First-principles data

Within DFT (LDA), C3H5N3O8 (space group Cmc21) (at 8 GPa) is found to have a hole mass (harmonic mean over directions) of 3.774 m_e.